DFT results

## Zr8Mo4CN3 (space group P-3m1), at 8 GPa
r2SCAN results
relative change in volume ΔV/V0: -4.266 %

## SbVAs2I2 (space group P-6m2)
PBE+D3(BJ) results
formation energy: -0.09 eV per atom

## GeBi₂Te₄, free-standing 2D crystal, -1% biaxial strain in its plane
PBEsol results
remark: without LO-TO splitting
ω_max(Γ): 186 cm⁻¹

## BaTeSe (space group Fmmm, orthorhombic), +0.5% biaxial strain in the (010) plane
PBEsol results
volume: 34.4 Å3/atom

## Ba₄Mg₂In₂Si₃Ge (space group Fmm2, orthorhombic)
optB88-vdW results
density of electronic states g(E) within roughly 0.4 eV on either side of the Fermi level: 0.455 states/eV per atom

## CdHgSSe (space group P3m1)
PW91 results
remark: without LO-TO splitting
ω_max(Γ): 243 cm⁻¹

## perovskite magnesium metagermanate, +1% biaxial strain in the (001) plane, other dimensions held
LAK results
me*: 0.39 m_e

## ZrSi₂O₆ (space group C222, orthorhombic), +4.5% biaxial strain in the (001) plane, other dimensions held
PBE0@PBE results
calculated bandgap: 7.17 eV

## gallium aluminum nitride (GaAlN₂) (space group P3m1, trigonal), -1% uniaxial strain along [11-20]
PBEsol results
remark: without LO-TO splitting
ω_max(Γ): 703 cm⁻¹

## Pb₅S₂Se₃ (space group R3̄m, rhombohedral), +0.5% uniaxial strain along [11-20]
PBE results
remark: doubtful
me*: 0.14 m_e

## In₄NPAs₂ (space group P1, triclinic), P1 order with 50% unlike pairs
PET-OMat-S (machine-learned potential) results
formation energy: -0.06 eV per atom

## SnSi₂O₆ (space group C222, orthorhombic), at 5 GPa
PBE results
calculated bandgap: 3.33 eV

## gallium aluminum antimonide (GaAlSb₂) (space group Pm, monoclinic), +0.8% uniaxial strain along [010]
CHGNet 0.3.0 (machine-learned potential) results
ΔE vs. the undeformed cell: 0.095 meV/atom
stress along the uniaxial loading direction (positive for tension): 0.098 GPa

## SrCu₂B₂O₆ (space group I4/mcm, tetragonal)
PBEsol+D3(BJ) results
remark: not the ground state; doubtful: it includes the strain energy of another functional's geometry
formation energy: -1.90 eV per atom

## ruthenium cobalt nickel germanide (RuCoNiGe₆) (space group P3m1, trigonal)
PBE results
density of electronic states g(E) within roughly 0.2 eV on either side of the Fermi level: 0.496 states/eV per atom

## GaInAsSb (space group Pmm2), +2% uniaxial strain along [010]
PET-OMat-S (machine-learned potential) results
lowest optical phonon frequency at Γ (imaginary shown as negative): 50.02 cm⁻¹